DFT results

formula & symmetry & theory & computed band gap [eV] \\
\hline
CdZr(AsO4)2 & I-4m2 & HSE & 5.30 \\
Ge2SbTe2 & I4/mmm & r²SCAN & 0.00 \\